Calculated properties

We ran r2SCAN and r2SCAN+U on LaCoSeO6 (P312) (remark: signs depend on the cell's orientation) and found that its ionic part of the EO coefficient r<sub>22</sub> is -0.29 pm/V and its ionic part of the EO coefficient r<sub>41</sub> is -0.32 pm/V.
When stannite CuZn2InS4 (I-42m) is calculated with DFT-r2SCAN (remark: signs depend on the cell's orientation), the ionic part of the EO coefficient r<sub>63</sub> is -1.33 pm/V and the ionic part of the EO coefficient r<sub>41</sub> is -0.71 pm/V.